Calculations on a two-dimensional crystal of ordered MgI0.25Br1.75 with DFT (LDA) yield a calculated band gap of 4.3 eV.